Simulation summary

rev-vdW-DF2 gives the surface reaction Si$_{2}$H$_{6}$(ads) → 2 SiH$_{3}$(ads) on Mo(110) with N(CH$_{3}$)$_{2}$ preadsorbed at a coverage of 2.7 nm⁻² (A = 1.12 nm²) (remark: this method missed its lab check on clean surfaces' barriers; only an estimate, as no saddle converged; a reactant or product has no intact minimum) an activation energy of the reverse reaction from the separately adsorbed products of 4.28 eV and a transition-state energy referenced to the vapor-phase reactant of -0.25 eV.